| Crystal | Theory | Remark | Result |
|---|---|---|---|
| a single In adatom on Si(111), with one Cl on each top Si atom | transition-state theory on rev-vdW-DF2 with r2SCAN+rVV10's prefactor | the same calculation in r2SCAN+rVV10 missed its lab check on barriers | rate constant k_hop(25 °C) per path, easiest direction 1.6e+10 s⁻¹; rate constant k_hop(100 °C) per path, easiest direction 4e+10 s⁻¹ |
| single Sb adatom on clean NiAl(110) | transition-state theory on RPBE with r2SCAN+rVV10's prefactor | the same calculation in r2SCAN+rVV10 missed its lab check on barriers | rate constant k_hop(25 °C) per path, easiest direction 26000 s⁻¹; rate constant k_hop(100 °C) per path, easiest direction 1.1e+06 s⁻¹; rate constant k_hop(250 °C) per path, easiest direction 7.3e+07 s⁻¹; rate constant k_hop(400 °C) per path, easiest direction 7.6e+08 s⁻¹ |